DFT results

Q: What does r²SCAN+D3(BJ) give for an ultrathin sheet of Zr₃TiS₈ (R3̄m) (3 monolayers)?
A: The ionization energy is 6.60 eV.

Q: What does optB88-vdW give for TaTe₅ (Cmcm)?
A: The electronic density of states near the Fermi level (within about 0.4 eV) is 0.460 states/eV per atom.

Q: What does HSE06 give for a neutral Te-on-Bi antisite in LiGeBiTe3 (P3m1) (24-atom cell)?
A: The calculated largest energy gap near the Fermi level is 0.510 eV and the calculated HOMO-LUMO gap is 0.000 eV.

Q: What does PBEsol give for Ba₃In₂Sb₄ (C2/m)?
A: The atomic volume is 35.3 Å³ per atom.

Task: estimate the r²SCAN result for a neutral H interstitial in Rb3As2 (C2/c) (30-atom cell).
Answer: electronic density of states near the Fermi level (within about 0.4 eV) 0.745 states/eV per atom

Q: What does PBEsol give for Hf substituting for Ti (HfTi) in TiPt₅P (P4/mmm) (1 out of 4)?
A: The electronic density of states near the Fermi level (within about 0.4 eV) is 0.566 states/eV per atom.

Task: estimate the r²SCAN result for a (101̄0)-oriented Cs₂SrMnBr₆ surface (P3̄m1) (6.7 Å thick).
Answer: ionization energy 5.37 eV

Task: estimate the rVV10 result for LiCN₄H₂O (P1̄).
Answer: lowest optical-branch frequency at the BZ center (negative for an imaginary mode) 80.72 cm-1

Task: estimate the LDA result for a (100)-oriented ScCuB surface (Cmcm) (3.4 Å thick).
Answer: electronic density of states near the Fermi level (within about 0.2 eV) 1.061 states/eV per atom

Task: estimate the LDA result for a (110)-oriented CaYAuSn surface (F4̄3m) (7.8 Å thick).
Answer: calculated VBM–CBM gap 0.00 eV

Q: What does r²SCAN give for Rh substituting for Nb in Nb3Se4 (P63/m) (1 in 12)?
A: The a-axis lattice constant is 10.12 Å, the lattice parameter c is 3.491 Å, the mean distance between the dopant and its 8 nearest neighbours is 2.740 Å and the atomic volume change ΔΩ/Ω0 is 0.448 %.

Q: What does rSCAN give for Zr₃PdHg₄ (I4/mmm) (remark: doubtful: it includes the strain energy of another functional's geometry)?
A: The ΔEf is -0.18 eV atom⁻¹.

Task: estimate the r²SCAN result for a neutral Cu-on-Sr antisite in SrCuBiS3 (Cmcm) (36-atom cell, from the pure elements).
Answer: E_f 5.78 eV

Q: What does LDA give for an ultrathin sheet of VSn₂S₂Se₄ (Cm) (2 monolayers)?
A: The magnetization M is 0.06 μB per atom.

Task: estimate the PBEsol result for a (101̄0)-oriented SrMgPt₂Si₂ surface (P3̄m1) (11.0 Å thick).
Answer: γ_surf 1.59 J/m^2

Q: What does PBEsol give for vanadium substituting for Ta (next to 2 Mo, 2 Ta and 4 W) in Ta₃W₃Mo₂ (Amm2) (1 out of 12)?
A: The electronic density of states near the Fermi level (within about 0.4 eV) is 0.568 states/eV per atom.

Q: What does r²SCAN+rVV10 give for Mg₂Cd₃Se₂Te₃ (Imm2)?
A: The hole eff. mass (directional harmonic avg.) is 0.359 m₀.

Task: estimate the PBEsol result for a (001)-oriented Cu₂ZrS₃ surface (C2/m) (19.2 Å thick).
Answer: γ_surf 0.47 J/m^2

Task: estimate the r²SCAN result for the neutral Pt vacancy (VPt) (site 1 of 4) in Pt₂Cu₃ (Pm) (30 atoms/cell).
Answer: mean radial displacement of the defect's first coordination shell (positive outward) -0.052 Å and maximum host-atom displacement Δr_max 0.081 Å

Q: What does r²SCAN+SOC give for the neutral S vacancy (VS) (site 1 of 4) in Zr₂NbMoS₈ (Imm2) (24 atoms/cell)?
A: The electronic density of states near the Fermi level (within about 0.4 eV) is 0.438 states/eV per atom.

Task: estimate the r²SCAN result for a (101̄0)-oriented Hf₃N surface (R3̄c) (8.0 Å thick).
Answer: mean NN distance 2.145 Å, z_max − z_min of the slab's atomic positions 6.399 Å and minimum atomic pair distance r_min 2.021 Å

Q: What does r²SCAN give for Mg₂Cd₂Hg₄TeSe₇ (I4mm) (remark: doubtful: the cell and its end members may not have kept one structure)?
A: The mixing enthalpy with respect to P4mm MgCdHg₂Te₄ and P4mm MgCdHg₂Se₄ is 28.87 meV atom⁻¹.

Q: What does PET-OMat-S (machine-learned potential) give for Ga substituting for Si (next to 6 Fe, 1 Mn and 6 Si) in MnFe3Si4 (R3) (1 in 16)?
A: The energy of substitution is 1.18 eV.

Task: estimate the HSE06 result for a (101)-oriented Ca₅Zn₄Ga surface (P4/mmm) (10.6 Å thick).
Answer: electronic density of states near the Fermi level (within about 0.2 eV) 0.410 states/eV per atom